Calculated properties

Calculations on Ta incorporated on the Nb sublattice (Ta_Nb) in Ti2NbZn (space group No. 123) (substituted fraction x = 1/8) with DFT-HSE06 yield an energy of substitution of 0.13 eV.